HSE06 gives the gamma0-Li<sub>2</sub>ZnSiO<sub>4</sub>(010) surface (LiZnO<sub>2</sub>-terminated, with SiO beneath, from the bulk band edges) an electron affinity χ of 1.77 eV. HSE06 predicts that the (112) surface of α-CsHF2 (I4/mcm) (ending in F over Cs2H2F2, from the bulk band edges) has an electron affinity χ of -0.15 eV. r²SCAN gives the PdAuF<sub>5</sub>(01-1) surface (P-1, No. 2) (F-terminated, with F and PdAuF beneath, from the bulk band edges) an electron affinity χ of 6.88 eV. HSE06 gives the Zn<sub>2</sub>Fe<sub>3</sub>RhO<sub>8</sub>(01-12) surface (R-3m, No. 166) (terminated by half a layer of Zn, with Fe<sub>2</sub>O<sub>4</sub> beneath, from the bulk band edges) an electron affinity χ of 3.63 eV.